HSE06 hybrid DFT run on cubic perovskite thallium cadmium fluoride finished: cell volume per atom = 18 Å³ per atom
r2SCAN+rVV10 run on monoclinic PbTiOF₄ (C2) finished: magnetization M = 0.0 Bohr magnetons per atom
r2SCAN meta-GGA run on monoclinic Rb₂(NO₂)Br (C2) finished: calculated density = 2.95 g cm⁻³, energy above the lowest-energy combination of other phases = 12 meV per atom, cohesive energy per atom = 3.52 eV atom⁻¹
HSE06 with spin-orbit coupling run on SnBrF (Aem2) finished: energy gap Eg from the HSE06 hybrid functional with spin–orbit interaction = 3.44 eV, VB-edge spin splitting Δv from HSE06 = 82 meV, HSE06 spin-splitting energy ΔE at the CBM = 4 meV, HSE06 Rashba coefficient αR at the CBM = 0.18 eV Å, fraction of the CBM spin texture along a single axis (HSE06) = 95 %, overall single-axis fraction of the CBM spin texture (HSE06) = 95 %
HSE06 hybrid DFT run on tetragonal CsRbCl₂F₂ (I4mm) finished: calculated energy band gap = 4.7 eV
DD-r2SCANH with spin-orbit coupling run on monoclinic Ac₃GaO₆ (P2₁/c) finished: calculated energy band gap = 5.8 eV
DD-r2SCANH with spin-orbit coupling run on orthorhombic K₂NaGaP₂ (Ibam) finished: energy by which the lowest direct gap exceeds the band gap with the DD-r2SCANH functional = 0.08 eV
r2SCAN meta-GGA run on Sr2La2Sb3 (I-4) finished: magnetization M = 0.0 Bohr magnetons per atom
r2SCAN meta-GGA run on trigonal ScBe₂P₂ (P3̄m1) finished: spectral width of the hyperbolic region = 0.70 eV, CIE 1976 a,b chroma = 5, CIE L* = 65, CIELAB a* = 1, b* = -5, smallest eigenvalue of the plasma frequency tensor = 2.50 eV
r2SCAN+rVV10 run on trigonal RbNa₃(SO₄)₂ (P3̄m1) finished: cell volume per atom = 13 Å³ per atom
HSE06 hybrid DFT run on tetragonal RbInAl₂Te₄ (I422) finished: calculated energy band gap = 2.6 eV
r2SCAN meta-GGA run on orthorhombic K₂MgTi₅O₁₂ (Amm2) finished: magnetization M = 0.0 Bohr magnetons per atom
r2SCAN meta-GGA run on rhombohedral Be₃Al₃C₃N (R3̄m) finished: calculated density = 2.85 g cm⁻³, energy above the lowest-energy combination of other phases = 79 meV per atom, cohesive energy per atom = 5.43 eV atom⁻¹, N(EF) = 0.06 per eV per atom
HSE06 hybrid DFT run on hexagonal LiBeP (P6̄m2) finished: magnetization M = 0.0 Bohr magnetons per atom
PBEsol, for the best-conducting or the mean polarisation run on cubic niobium monotelluride (Fm3̄m), wavelength: 633, thickness: 10 finished: lowest plasmon energy (best-conducting or mean polarization) = 19.21 eV
r2SCAN meta-GGA run on orthorhombic LuSc₂RhC₄ (Immm) finished: E_form = -0.6 eV atom⁻¹
DFT (PBEsol) run on tetragonal ThRu₂Si₂ (I4/mmm) finished: calculated energy band gap = 0.0 eV
r2SCAN+rVV10 run on tetragonal Ba₂HfS₄ (I4/mmm) finished: CBM effective mass = 0.28 m_e
a learned potential, Reuss's bound at 300 K, on a structure that the potential relaxed and DFT didn't run on KPd5P3 (Cmcm) finished: Reuss-averaged bulk modulus BR at room temperature (ML potential) = 100.3 GPa
r2SCAN meta-GGA run on Ti6InSe (Pm-3) finished: cell volume per atom = 17 Å³ per atom
r2SCAN, initial state alone run on trigonal Sr₁₉V₁₂O₄₉ (P3), element: O finished: mean O 1s core-electron binding energy (CEBE) neglecting final-state effects = 528.14 eV, site-to-site spread (max − min) of O 1s binding energies in the initial-state approximation = 3.51 eV
HSE06 hybrid DFT run on cubic sodium selenoantimonate finished: calculated energy band gap = 1.9 eV
r2SCAN+rVV10 run on Cs2K8U5O20 (C2/m) (remark: without LO-TO splitting) finished: ω_max(Γ) = 765 cm-1
r2SCAN+rVV10 run on tetragonal Li₂BeSe₂ (P4̄m2) finished: cell volume per atom = 16 Å³ per atom